DFT results

dissociation of adsorbed N2H4 into adsorbed NH2NH and H on Ru(0001) at an EtCp precoverage of 1.9 nm⁻², 1.59 nm² cell | optB88-vdW//rev-vdW-DF2 (remark: the same calculation in rev-vdW-DF2 missed its lab check on clean surfaces' barriers; the clean surface's cell may differ in width) | change in transition-state energy from the clean surface, with both energies relative to the gas 0.53 eV
gaseous Mo(CO)(CNMe), name: carbonyl(methyl isocyanide)molybdenum | ωB97M-V//ωB97X-D3(BJ) | Mo 5s character of the added electron's orbital in the geometry-optimised anion 56 % | Mo 4d character of the added electron's orbital in the geometry-optimised anion 34 % | excess-electron orbital weight outside the occupied free-atom shells (relaxed anion) 7 % | root-mean-square radius of the excess electron's orbital at the optimized anion geometry 2.1 angstrom
bixbyite scandium oxide | r2SCAN | highest bulk phonon frequency in the 160-atom supercell without LO–TO splitting 703 cm⁻¹
low-density amorphous InGaZnO4 (4.75 g/cm³), In atom (bonded to 5 O; 3.33 Å from the defect) at interstitial H (charge +1; as a hydroxyl; nearest metals Zn at 2.4 Å, Ga at 2.5 Å, Ga at 2.6 Å, In at 2.8 Å and In at 3.0 Å) | LAK on r2SCAN geometries (remark: such values missed their lab check, which had only other elements; a learned potential made the glass; includes a lasting rearrangement of the glass) | quadrupole coupling constant C_Q of ¹¹⁵In -161 MHz
Si(111), with one H on each top Si atom, reaction Si-H* + GaMe3 → Si-GaMe2* + CH4 (ligand exchange on a hydrogen-ended surface), 1.15 nm² cell | transition-state theory on rev-vdW-DF2//r2SCAN+rVV10 (remark: not checked against measurements) | common logarithm of the reaction rate in s⁻¹ per open site under 1 Torr of reactant gas at 100 °C -9.9 | common logarithm of the reaction rate in s⁻¹ per open site under 1 Torr of reactant gas at 200 °C -7.8 | common logarithm of the reaction rate in s⁻¹ per open site under 1 Torr of reactant gas at 300 °C -6.3 | common logarithm of the reaction rate in s⁻¹ per open site under 1 Torr of reactant gas at 400 °C -5.3 | base-10 log of the elementary-step rate constant, in s⁻¹, from the adsorbed initial state at 100 °C -3.1 | base-10 log of the elementary-step rate constant, in s⁻¹, from the adsorbed initial state at 200 °C 0.0
amorphous multicomponent oxide with In, Ga and Zn cations in a mole ratio of 3:1:2, O atom (bonded to 2 In, 1 Ga and 1 Zn; to 1 In, 1 Ga and 1 Zn without the defect; 3.99 Å from the defect) at an O vacancy holding two H (charge +2; as one H on metal and a hydroxyl; the missing O was bonded to 1 In, 1 Ga and 2 Zn; nearest metals Zn at 1.7 Å, Ga at 2.0 Å, Zn at 2.1 Å, In at 3.0 Å and Ga at 3.4 Å) | r2SCAN (remark: not checked against measurements; a learned potential made the glass; includes a lasting rearrangement of the glass; without the cell's charged background, about 0.2 eV higher per unit of positive charge; with the core hole its sign may differ) | ΔE_B(O 1s, initial state) with respect to the pristine-film O average -0.12 eV | O 1s BE shift (initial state only, same atom, defective minus pristine) 0.04 eV
CH3CHOH* dissociation to CH3CHO* + H* at the (110) surface of tungsten | optB88-vdW//rev-vdW-DF2 (remark: not checked against measurements) | reaction energy E_rxn, non-interacting separate adsorbates -1.25 eV
(101)-oriented alpha-cristobalite SiO2 with 4.9 Q3 Si-OH surface sites per nm², cell's unreacted O-H bonds (5, held in place) around the step O-H* + SiH3(NiPr2) → O-SiH3* + HNiPr2, 1.6 nm² cell | PBEsol Born charges (remark: not checked against measurements; the product may have lower forms; rough, from few k-points) | post-reaction IR intensity summed over their stretching modes, with the field perpendicular to the surface 38 km/mol
HfO2:La,Gd (Pbcn, cation fractions 3.12% La and 3.12% Gd, compensating V_O on 1.56% of O sites), stress-free, one quasi-random Hf30LaGdO63 cell | r2SCAN+rVV10 (remark: not checked against measurements; 4f levels left out) | calculated band gap E_g (counting any defect levels) 4.00 eV
Al-adatom (2 × 2) structure of the clean AlN(0001) surface, reaction H2(g) → H* + H* (dissociative adsorption; H goes to the Al rest atom and H to the Al adatom) at an adatom and the nearest rest atom (bare Al and bare Al), 1.00 nm² cell | rev-vdW-DF2//r2SCAN+rVV10 (remark: r2SCAN+rVV10 missed its lab check on barriers) | activation energy from the adsorbed state 0.07 eV | E_TS relative to the separated reactants -0.16 eV | ΔE‡_rev 1.23 eV
t-ZrO2 (P42/nmc), clamped to the polar phase's (101) plane at +1% biaxial strain, in its own lowest orientation | PBEsol (remark: not checked against measurements) | minimum pseudocubic lattice parameter 5.072 angstrom | median of the three pseudocubic lattice parameters 5.101 angstrom | max(a_pc, b_pc, c_pc) 5.196 angstrom
cyclo[C(CH2CH3)CH2CH2CH2CH] on Ni-terminated δ-Ni2Si(100) (axes b < a < c) | rev-vdW-DF2 | nearest surface Ni distance from adsorbate C 2.08 angstrom | r_max(C–C), adsorbate-internal bonds 1.54 angstrom
CHF3 adsorbed on the hydroxylated (-111) surface of monoclinic HfO2 carrying 2.3 terminal OH, 2.3 bridging OH and 2.3 H2O per nm², coverage 0.76 per nm², intact | r2SCAN+rVV10 | surface deformation energy 0.05 eV | deformation energy of the adsorbate 0.04 eV | adsorbate-surface interaction energy relative to the deformed fragments -0.69 eV | nonlocal vdW term of the adsorption energy -0.23 eV | change in zero-point vibrational energy on adsorption 0.02 eV | ω_max of the adsorbate (harmonic) 3176 cm⁻¹
H-precovered Rh(111) (12.7 H per nm²) with adsorbed Rh(CH2CHCH2)3, 1.57 nm² cell | r2SCAN+rVV10//rev-vdW-DF2 (remark: the same calculation in rev-vdW-DF2 missed its lab check on clean surfaces; it may split as it lands; the slab's lower magnetic state isn't used) | shift in adsorption energy vs. the clean surface (positive if weaker) 0.16 eV
wurtzite gallium nitride, substitutional copper on the gallium site, charge -1, spin 1/2, about Cs symmetry, nucleus: N with 3 Ga at 1.90 to 1.92 Å and 1 Cu at 2.04 Å, 2.04 Å from the atom with the most spin, mean of 2 alike | DD-PBE0 on HSE06 geometries | isotropic part of the nitrogen-14 hyperfine tensor 3.94 MHz | ¹⁴N dipolar HFCC A_dip (A∥ = A_iso + 2A_dip) 2.28 MHz | e²Qq/h (¹⁴N) -1.10 MHz | N↑ − N↓ in the atom's Voronoi cell 0.039 electrons
HfO2 in the orthorhombic Pbcn structure with 3.12% Mg on the cation sublattice and 1.56% charge-compensating vacancies on the O sublattice, clamped to the polar phase's (001) plane at 0% biaxial strain, in its own lowest orientation, one quasi-random Hf31MgO63 cell | HSE06 on r2SCAN+rVV10 geometries (remark: not checked against measurements) | highest occupied level relative to that of the polar Pca2_1 film, aligned at the anions -0.29 eV | E_CBM − E_CBM(polar Pca21 film), aligned at the anions -0.07 eV
helium–nickel neutral-atom pair in isolation, lowest electronic state found, the interaction energy over the bare nuclei's repulsion | scalar-relativistic r2SCAN (remark: not checked against measurements) | V(r)/[Z₁Z₂e²/(4πε₀r)] at a separation of 0.05 Å 0.686 | V(r)/[Z₁Z₂e²/(4πε₀r)] at a separation of 0.07 Å 0.605 | V(r)/[Z₁Z₂e²/(4πε₀r)] at a separation of 0.1 Å 0.508 | V(r)/[Z₁Z₂e²/(4πε₀r)] at a separation of 0.125 Å 0.446 | V(r)/[Z₁Z₂e²/(4πε₀r)] at a separation of 0.15 Å 0.393 | V(r)/[Z₁Z₂e²/(4πε₀r)] at a separation of 0.2 Å 0.306
non-crystalline Al2O3 layer over a non-crystalline InGaZn4O7 underlayer, O atom (bonded to 1 H at 0.97 Å, 1 Al at 1.80 Å and 1 Zn at 2.01 Å; bonded to the added H; 0.1 Å into the amorphous InGaZn4O7 from the interface) at C on O's site with added H (charge 0; spin moment 1 μB; 1.4 Å into the amorphous InGaZn4O7 from the interface) in a stack | HSE06 ΔSCF (remark: atoms' shifts narrowly missed their lab check; one small model of the interface; the mean of any spin-split line; includes a wider rearrangement of the stack; a lower structure may be missing) | O 1s binding energy shift with respect to the same atom without the defect 2.03 eV
near-interface N dangling bond with three Ga back bonds for Si3N4 on polar-oriented GaN, 1.0 Å into the GaN from interface 2, the N face, (000-1), of GaN against Si3N4, total charge +1, reaction: N-H + H on an anion → bare N + H2 | HISS (remark: one path at one site in one model; the bonds that change differ from those named; the end was held apart, and is no minimum; the H2 is bound to the site; the path dips below its start; a lower spin state wasn't relaxed; not checked against measurements) | energy of the final state relative to the initial state 5.05 eV
SiMe3Cl adsorbed on fluorinated β-Ga2O3(010), with 2.9 terminal F and 8.7 bridging F per nm², coverage 0.73 per nm², intact | r2SCAN+rVV10 (remark: the surface is metastable, as it has a lower form; at best metastable, as a reacted form is lower in r2SCAN+rVV10) | minimum Cl-Ga distance between adsorbate Cl and surface Ga 2.44 angstrom | largest-magnitude change in Si-Cl bond length on adsorption (signed) 0.091 angstrom | largest-magnitude change in Si-C bond length on adsorption (signed) -0.014 angstrom
HfF3⁺ formation from gas-phase HfHF3 (e⁻ + HfHF3 → HfF3⁺ + H + 2e⁻) | ωB97M-V//ωB97X-D3(BJ) (remark: not checked against measurements) | reaction threshold energy from thermochemistry at 0 K 11.44 eV
the aqueous cleavage of the Sc-O bond of Sc(OH)2(H2O)-OSc(OH)2(H2O) (a cluster model of Sc2O3) by H3PO4, 3 further explicit waters, etchant at 1 mol/L, a path on which the metal first binds the new group | ωB97M-V/C-PCM//B3LYP-D4 (remark: this method missed its lab check; includes the metal's uptake of water; the metal may hold too few waters; forms with a further bridge, which can be much lower, were left out) | free energy of the pre-reaction complex with respect to the isolated reactants at 25 °C -97.3 kJ mol⁻¹ | Gibbs free energy of the first transition state (Sc-O bond formation) relative to the separated reactants at 25 °C -103.8 kJ mol⁻¹ | Gibbs free energy of the intermediate (bond intact, new non-water ligand on the metal) relative to the separated reactants at 25 °C -170.7 kJ mol⁻¹ | ΔG of TS2 vs. separated reactants (Sc–O cleavage, 25 °C) -102.5 kJ mol⁻¹ | free energy of the product complex with respect to the isolated reactants at 25 °C -109.9 kJ mol⁻¹
BH3* → BH2* + H* on Mo(110) already carrying 5.3 × 10¹⁴ Cl adatoms/cm², 1.12 nm² cell | rev-vdW-DF2 (remark: this method missed its lab check on clean surfaces' barriers) | energy barrier for the surface reaction from the adsorbed initial state 0.27 eV | change in transition-state energy from the clean surface, with both energies relative to the gas 0.47 eV
an isolated pair of neutral Ga and Ru atoms, lowest electronic state found, relative to the separate atoms | scalar-relativistic PBE0 (remark: not checked against measurements) | interatomic potential at 0.7 Å 611.3 eV | interatomic potential at 0.8 Å 364.9 eV | interatomic potential at 0.9 Å 226.8 eV | interatomic potential at 1 Å 143.0 eV | interatomic potential at 1.1 Å 90.63 eV | interatomic potential at 1.2 Å 57.55 eV